formula, space group, method, DFT-HSE06 adsorption energy of atomic chlorine [eV]
(10-12)-oriented hexagonal Pt2TiAl surface, "P6_3/mmc, no. 194", the study of adsorption in HSE06 (starting from r2SCAN's structures), -2.17